First-principles data

Within DFT (r2SCAN), P substituting for Mo at the coincidence interface of tetragonal MoSi2(110) with O-terminated α-quartz SiO2(0001) (most stable site, one solute atom per 1.59 nm², matched at 9:7 surface cells, rotated by 19°, SiO2 strained by 4.4% and 4%) (remark: an idealized interface, with no sites tried inside the SiO2; the partner has distorted) is found to have a smallest P-Si spacing around the P solute of 2.46 angstrom, a smallest P-Mo spacing around the P solute of 2.53 angstrom, a smallest P-O spacing around the P solute of 3.15 angstrom, a Q<sub>Bader</sub>(P solute) of -0.71 e and a Voronoi volume of the P solute of 16.3 Å^3.